An O atom (of a hydroxyl; neighbours Ga at 1.89 Å (which has 3 O), In at 2.22 Å (6 O); H at 0.983 Å; 0.98 Å from the defect) at an O vacancy holding two H (charge +2; as one H on metal and a hydroxyl; the missing O was bonded to 3 Ga; nearest metals Ga at 1.5 Å, Zn at 2.9 Å, Ga at 3.0 Å, Ga at 3.0 Å and Ga at 3.0 Å) in amorphous oxide with a metal composition of In:Ga:Zn = 1:4:1 was studied in HSE06 on r2SCAN geometries (remark: such values missed their lab check; a learned potential made the glass; includes a lasting rearrangement of the glass; the sign means little, as η is near 1), where its NQCC C_Q for ¹⁷O equals 4.97 MHz and its EFG tensor asymmetry equals 0.79. Within LAK on r2SCAN geometries, an O atom (bonded to 1 Ga and 3 Zn; 3.24 Å from the defect) at an O vacancy holding one H (charge +1; as H on metal; the missing O was bonded to 2 Ga and 1 Zn; nearest metals Ga at 1.6 Å, Ga at 2.0 Å, Zn at 2.5 Å, Zn at 3.1 Å and Zn at 3.3 Å) in amorphous Ga-Zn oxide (Ga:Zn = 1:1) (remark: such values missed their lab check; a learned potential made the glass) is found to have a NQCC C_Q for ¹⁷O of -3.85 MHz. An O atom (bonded to 3 In and 1 Ga; 3.00 Å from the defect) at an O vacancy holding two H (charge 0; as two H on metals; the missing O was bonded to 2 In and 2 Zn; nearest metals In at 2.1 Å, Zn at 2.3 Å, In at 2.4 Å, Zn at 2.6 Å and Zn at 3.7 Å) in amorphous oxide with a metal composition of In:Ga:Zn = 5:1:3 was studied in r2SCAN (remark: such values missed their lab check; a learned potential made the glass; the sign means little, as η is near 1), where its NQCC C_Q for ¹⁷O equals -2.15 MHz and its EFG tensor asymmetry equals 0.93. An O atom (bonded to 1 Ga and 3 Zn; 2.73 Å from the defect) at interstitial H (charge +1; as a hydroxyl; nearest metals Zn at 2.4 Å, Ga at 2.4 Å, In at 2.4 Å, Zn at 2.6 Å and In at 2.7 Å) in amorphous oxide with a metal composition of In:Ga:Zn = 2:1:3 was studied in LAK on r2SCAN geometries (remark: such values missed their lab check; a learned potential made the glass; includes a lasting rearrangement of the glass), where its NQCC C_Q for ¹⁷O equals 2.33 MHz. An O atom (bonded to 3 Ga at 1.83 to 2.00 Å) (the lower in coupling of 2 such) in amorphous Ga2O3 (defect-free, quenched sample 7) was studied in LAK on r2SCAN geometries (remark: such values missed their lab check; a learned potential made the glass; the sign means little, as η is near 1), where its NQCC C_Q for ¹⁷O equals -3.86 MHz. An O atom (neighbours Zn at 1.99 Å (which has 4 O), Zn at 1.99 Å (3 O), Zn at 2.01 Å (4 O), In at 2.29 Å (6 O); 2.37 Å from the defect) at an O vacancy holding two H (charge 0; as two H on metals; the missing O was bonded to 4 Zn; nearest metals Zn at 1.9 Å, Zn at 1.9 Å, Zn at 1.9 Å, Zn at 2.2 Å and Ga at 3.5 Å) in amorphous oxide with a metal composition of In:Ga:Zn = 5:1:6 was studied in HSE06 on r2SCAN geometries (remark: such values missed their lab check; a learned potential made the glass), where its NQCC C_Q for ¹⁷O equals -2.08 MHz and its EFG tensor asymmetry equals 0.43. An O atom (bonded to 3 In and 1 Zn; 2.77 Å from the defect) at an O vacancy with one H 3.1 Å away (charge -1; as H on metal; the missing O was bonded to 4 In; the metals nearest to the vacant site are In at 1.7 Å, In at 1.9 Å, In at 2.2 Å, In at 3.1 Å and In at 3.7 Å) in amorphous oxide with a metal composition of In:Ga:Zn = 10:1:1 was studied in HSE06 on r2SCAN geometries (remark: such values missed their lab check; a learned potential made the glass; it may ionize in a larger cell; metals trap two of the electrons, and in HSE06 such forms are almost never as stable as charge +1), where its NQCC C_Q for ¹⁷O equals -2.59 MHz. An O atom (bonded to 1 In and 2 Ga; to 1 In, 2 Ga and 1 Zn without the defect; 3.12 Å from the defect) at an O vacancy (charge +2; the missing O was bonded to 1 In, 1 Ga and 2 Zn; nearest metals Zn at 1.9 Å, Ga at 2.2 Å, In at 2.6 Å, Zn at 2.7 Å and Zn at 3.0 Å) in low-density a-InGaZnO4 (ρ = 4.75 g/cm³) was studied in HSE06 on r2SCAN geometries (remark: such values missed their lab check; a learned potential made the glass; includes a lasting rearrangement of the glass; the sign means little, as η is near 1), where its NQCC C_Q for ¹⁷O equals -3.93 MHz.